DFT results

ThRu2Ga2 (101) in Fddd, slab: large / RPBE / energy of hydrogen adsorption with the revised Perdew–Burke–Ernzerhof (RPBE) functional: -0.14 eV / energy of nitrogen adsorption with the revised Perdew–Burke–Ernzerhof (RPBE) functional: 0.20 eV / hydrogen adsorption energy minus nitrogen adsorption energy calculated with the RPBE functional: -0.34 eV
UMgPt6 (201) in P4/mmm / RPBE / energy of hydrogen adsorption with the revised Perdew–Burke–Ernzerhof (RPBE) functional: -0.43 eV / energy of sulfur adsorption with the revised Perdew–Burke–Ernzerhof (RPBE) functional: -1.55 eV / hydrogen adsorption energy minus sulfur adsorption energy calculated with the RPBE functional: 1.12 eV
Ba4P2S (010) in Cc / RPBE (remark: relaxed again to a volume 8% larger than its try's) / energy of hydrogen adsorption with the revised Perdew–Burke–Ernzerhof (RPBE) functional: 0.47 eV
TbZr2Co9 (0001) in R-3m / RPBE / energy of hydrogen adsorption with the revised Perdew–Burke–Ernzerhof (RPBE) functional: -0.74 eV / energy of nitrogen adsorption with the revised Perdew–Burke–Ernzerhof (RPBE) functional: -1.08 eV / hydrogen adsorption energy minus nitrogen adsorption energy calculated with the RPBE functional: 0.34 eV
Fe3CuAl4 (110) in P4/mmm / RPBE / energy of hydrogen adsorption with the revised Perdew–Burke–Ernzerhof (RPBE) functional: -0.55 eV / energy of nitrogen adsorption with the revised Perdew–Burke–Ernzerhof (RPBE) functional: -0.74 eV / hydrogen adsorption energy minus nitrogen adsorption energy calculated with the RPBE functional: 0.20 eV
PdPtSe2 (201) in P4_2/mmc, slab: large / RPBE / energy of hydrogen adsorption with the revised Perdew–Burke–Ernzerhof (RPBE) functional: -0.14 eV / energy of sulfur adsorption with the revised Perdew–Burke–Ernzerhof (RPBE) functional: 0.07 eV / hydrogen adsorption energy minus sulfur adsorption energy calculated with the RPBE functional: -0.21 eV
TaPt9Sn2 (0001) in P-3m1 / RPBE / energy of hydrogen adsorption with the revised Perdew–Burke–Ernzerhof (RPBE) functional: -0.10 eV / energy of sulfur adsorption with the revised Perdew–Burke–Ernzerhof (RPBE) functional: -0.59 eV / hydrogen adsorption energy minus sulfur adsorption energy calculated with the RPBE functional: 0.50 eV
YbPdInGa (001) in Pnma / RPBE / energy of hydrogen adsorption with the revised Perdew–Burke–Ernzerhof (RPBE) functional: -0.10 eV
NiPt2Cu (0001) in R-3m / RPBE / energy of hydrogen adsorption with the revised Perdew–Burke–Ernzerhof (RPBE) functional: -0.23 eV
HfTiIn5 (110) in Cmmm, slab: large / RPBE / energy of hydrogen adsorption with the revised Perdew–Burke–Ernzerhof (RPBE) functional: -0.74 eV
hexagonal FeSn (0001) / RPBE / energy of hydrogen adsorption with the revised Perdew–Burke–Ernzerhof (RPBE) functional: -0.66 eV / energy of chlorine adsorption with the revised Perdew–Burke–Ernzerhof (RPBE) functional: -1.17 eV / hydrogen adsorption energy minus chlorine adsorption energy calculated with the RPBE functional: 0.50 eV
MoCr2C2 (101) in Pnma, slab: large / RPBE / energy of hydrogen adsorption with the revised Perdew–Burke–Ernzerhof (RPBE) functional: -0.55 eV
TiRu2Zn2 (001) in I4/mmm, slab: large / RPBE / energy of hydrogen adsorption with the revised Perdew–Burke–Ernzerhof (RPBE) functional: -0.17 eV / *CO adsorption energy ΔE from RPBE: -1.12 eV / RPBE adsorption energy difference ΔE_H − ΔE_CO: 0.95 eV
CaAs2 (101) in P2_1/m / RPBE / energy of hydrogen adsorption with the revised Perdew–Burke–Ernzerhof (RPBE) functional: 0.15 eV / *OH adsorption energy ΔE from RPBE: -1.31 eV / RPBE adsorption energy difference ΔE_H − ΔE_OH: 1.46 eV
Ni3ZnN in Pm-3m, (100) surface / RPBE / energy of hydrogen adsorption with the revised Perdew–Burke–Ernzerhof (RPBE) functional: -0.27 eV / *OH adsorption energy ΔE from RPBE: -0.14 eV / RPBE adsorption energy difference ΔE_H − ΔE_OH: -0.13 eV
Pt2PbTe (0001) in P-6m2 / RPBE / energy of hydrogen adsorption with the revised Perdew–Burke–Ernzerhof (RPBE) functional: -0.03 eV
MnN (010) in C2 / RPBE / energy of hydrogen adsorption with the revised Perdew–Burke–Ernzerhof (RPBE) functional: -0.67 eV / *OH adsorption energy ΔE from RPBE: -0.35 eV / RPBE adsorption energy difference ΔE_H − ΔE_OH: -0.31 eV
Pd2AuAs6 in Pca21, (010) surface / RPBE / energy of hydrogen adsorption with the revised Perdew–Burke–Ernzerhof (RPBE) functional: 0.10 eV
Mg4Rh4Pt3Ge6 (111) in Pm-3n / RPBE / energy of hydrogen adsorption with the revised Perdew–Burke–Ernzerhof (RPBE) functional: -0.31 eV / *OH adsorption energy ΔE from RPBE: -0.23 eV / RPBE adsorption energy difference ΔE_H − ΔE_OH: -0.08 eV
BiInS2 (100) in P2_1/m / RPBE (remark: relaxed again to a volume 10% larger than its try's) / energy of hydrogen adsorption with the revised Perdew–Burke–Ernzerhof (RPBE) functional: 0.47 eV
ScRu2B2 (111) in Fddd, slab: large / RPBE / energy of hydrogen adsorption with the revised Perdew–Burke–Ernzerhof (RPBE) functional: -0.72 eV / energy of nitrogen adsorption with the revised Perdew–Burke–Ernzerhof (RPBE) functional: -0.98 eV / hydrogen adsorption energy minus nitrogen adsorption energy calculated with the RPBE functional: 0.26 eV
PrRh4B4 (001) in P4_2/nmc / RPBE / energy of hydrogen adsorption with the revised Perdew–Burke–Ernzerhof (RPBE) functional: -0.32 eV / energy of sulfur adsorption with the revised Perdew–Burke–Ernzerhof (RPBE) functional: -1.39 eV / hydrogen adsorption energy minus sulfur adsorption energy calculated with the RPBE functional: 1.08 eV
VCu5Sn2 (100) in Pm / RPBE / energy of hydrogen adsorption with the revised Perdew–Burke–Ernzerhof (RPBE) functional: -0.43 eV
ScMg2Ni (010) in Pmmm / RPBE / energy of hydrogen adsorption with the revised Perdew–Burke–Ernzerhof (RPBE) functional: -0.12 eV / *CO adsorption energy ΔE from RPBE: -0.39 eV / RPBE adsorption energy difference ΔE_H − ΔE_CO: 0.28 eV
LaPb7 (111) in Fm-3m, slab: large / RPBE / energy of hydrogen adsorption with the revised Perdew–Burke–Ernzerhof (RPBE) functional: 0.50 eV / *CO adsorption energy ΔE from RPBE: -0.47 eV / RPBE adsorption energy difference ΔE_H − ΔE_CO: 0.97 eV
Ni2TlP2 (001) in I4/mmm / RPBE / energy of hydrogen adsorption with the revised Perdew–Burke–Ernzerhof (RPBE) functional: 0.37 eV / energy of sulfur adsorption with the revised Perdew–Burke–Ernzerhof (RPBE) functional: -0.17 eV / hydrogen adsorption energy minus sulfur adsorption energy calculated with the RPBE functional: 0.54 eV
In4Hf9N6 (0001) in P-3m1 / RPBE / energy of hydrogen adsorption with the revised Perdew–Burke–Ernzerhof (RPBE) functional: 0.33 eV
Pd2Ta5N4 (0001) in P6_3/mmc, slab: large / RPBE / energy of hydrogen adsorption with the revised Perdew–Burke–Ernzerhof (RPBE) functional: -0.07 eV / *OH adsorption energy ΔE from RPBE: 0.27 eV / RPBE adsorption energy difference ΔE_H − ΔE_OH: -0.34 eV
TiW3 in Immm / RPBE (remark: −1.04 eV on another face) / energy of hydrogen adsorption with the revised Perdew–Burke–Ernzerhof (RPBE) functional: -0.75 eV
HoCo2In (001) in Pmma / RPBE / energy of hydrogen adsorption with the revised Perdew–Burke–Ernzerhof (RPBE) functional: -0.29 eV / energy of nitrogen adsorption with the revised Perdew–Burke–Ernzerhof (RPBE) functional: -0.28 eV / hydrogen adsorption energy minus nitrogen adsorption energy calculated with the RPBE functional: -0.02 eV
ScHf2ZrC2N2 (100) in Pmma, slab: large / RPBE / energy of hydrogen adsorption with the revised Perdew–Burke–Ernzerhof (RPBE) functional: -0.29 eV
La2Ni2Al (011) in Immm / RPBE / energy of hydrogen adsorption with the revised Perdew–Burke–Ernzerhof (RPBE) functional: -0.64 eV / energy of nitrogen adsorption with the revised Perdew–Burke–Ernzerhof (RPBE) functional: -1.72 eV / hydrogen adsorption energy minus nitrogen adsorption energy calculated with the RPBE functional: 1.08 eV